Computed values

| Compound | Space group | System | Theory | Remark | Result |
|---|---|---|---|---|---|
| TiMo2TaSi4 | Pmm2 | neutral silicon-site vacancy (next to 2 Mo, 6 Si, 2 Ta and 2 Ti), 32-atom supercell | HSE06 hybrid DFT | - | DOS within ~0.4 eV of EF 0.387 states/eV per atom |
| Cs4RhO4 | I4/m | - | HSE06 hybrid DFT | not the ground state | volume per atom 25 Å³/atom |
| V7Pt(100) surface | I4/mmm | film 10.5 angstroms in thickness | HSE06 hybrid DFT | doubtful: it includes the strain energy of another functional's geometry | surface energy per unit area 2.9 J m-2 |
| Sc6ZnTe2 | P-62m | - | HSE06 hybrid DFT | doubtful: it includes the strain energy of another functional's geometry | E_form -0.7 eV atom⁻¹ |
| ScRh2Si2 | I4/mmm | nickel atom occupying a rhodium lattice site, 1 of 10 replaced | AM05 | doubtful: it includes the strain energy of another functional's geometry | ΔE_sub 0.7 eV |
| Ca8PdAu5Zn2 | Fmm2 | - | DFT (PBEsol) | - | E_form -0.6 eV atom⁻¹ |
| IrAl2O6 | P4_2/mnm | neutral oxygen-site vacancy (site 2 of 2), relative to the pure elements, supercell of 36 atoms | BLYP | doubtful: it includes the strain energy of another functional's geometry | ΔEf 2.4 eV |
| Y3Pd2Ga | P4/mmm | zirconium atom occupying an yttrium lattice site (8-fold site), 1 of 12 replaced | HSE06 hybrid DFT | - | DOS within ~0.4 eV of EF 0.500 states/eV per atom |